Calculated properties

hybrid DFT (HSE06) gives Na2Li2ZnTeO6 (Fddd) a formation energy of -1.6 eV per atom.

r²SCAN+D4 predicts that CdI2-type zirconium(IV) telluride has a shear elastic modulus of 18 GPa and a modulus of elasticity in tension of 44 GPa.

DFT (r2SCAN) predicts that the Al2WO6(0001) surface (P-31m) (remark: may be polar) has a surface formation energy of 5.8 J m-2.

DFT (r2SCAN) predicts that the CoPdPt2(221) surface (P4/mmm) has an electron work function of 5.0 eV.

DD-r²SCANH with spin-orbit coupling gives BaLuHO2 (P31) a computed bandgap energy of 5.8 eV.

r²SCAN+rVV10 gives V3F14 (I4/m) a maximum local magnetic moment of 0.74 μB, a saturation magnetic polarisation Js of 0.00 T and a FM stabilisation energy against the most favourable competing order of -1 meV per magnetic atom.

hybrid DFT (HSE06) gives AgCdAsS3 (P4_322) a volume per atom of 21 Å³ per atom.

r²SCAN+rVV10 predicts that the InAlBi2(101) surface (I-42d) has a surface formation energy of 0.6 J m-2.